crystal	symmetry	case	method	result
niobium digermanide	P3_212, No. 153	-	r²SCAN	density of states within about 0.4 eV of the Fermi energy 0.333 states/eV per atom
SrAuP (strontium gold phosphide)	P-6m2, No. 187	silver incorporated on the strontium sublattice (Ag_{Sr}) (site 1 of 2), 1 of 12 replaced	HSE06	density of states within about 0.4 eV of the Fermi energy 0.083 states/eV per atom
PtBi2	P-3m1	neutral Pt vacancy, 27-atom cell	HSEsol	density of states within about 0.4 eV of the Fermi energy 0.489 states/eV per atom
HfPd6Zn5	Cmmm	-	rev-vdW-DF2	density of states within about 0.4 eV of the Fermi energy 0.334 states/eV per atom
Sr-Ir-Zn compound SrIrZn2	R3m, No. 160	yttrium incorporated on the strontium sublattice (Y_{Sr}), 1 of 8 replaced	PBEsol	density of states within about 0.4 eV of the Fermi energy 0.464 states/eV per atom
Hf2Ge (hafnium germanide)	I4/mcm, No. 140	chromium incorporated on the hafnium sublattice (Cr_{Hf}), 1 of 16 replaced	r²SCAN	density of states within about 0.4 eV of the Fermi energy 0.437 states/eV per atom; spin polarization ratio near the Fermi energy 13.26 %
beta1-Cu3Al	-	lithium incorporated on the copper sublattice (Li_{Cu}) (next to 4 Al and 4 Cu), 16.7% Li-doped	PBEsol	density of states within about 0.4 eV of the Fermi energy 0.270 states/eV per atom
C14 YbOs2	-	yttrium incorporated on the ytterbium sublattice (Y_{Yb}), 1 of 12 replaced	r²SCAN	density of states within about 0.4 eV of the Fermi energy 2.789 states/eV per atom